DFT results

Within mBEEF, In2Al3P2Sb3 (R3m) is found to have a volume of 27.7 Å³/atom.